PBE run on La2PbS4 (I-42d), Sb substituting for Pb, 1 in 4 finished: net magnetic moment of the simulation cell (spin only) = 0.998 μ_B, maximum spin magnetic moment on a single atom = 0.263 μ_B
PBEsol+D3(BJ) run on theta-Al2Cu, (100) surface plane, 6.1 Å film finished: electron work function = 4.52 eV